Simulation summary

MoWO6 [No. 85]; DFT-PBEsol (remark: doubtful: the cell and its end members may not have kept one structure); energy relative to the composition-weighted average of WO3 and MoO3 in their P4/ncc forms 4.554 meV per atom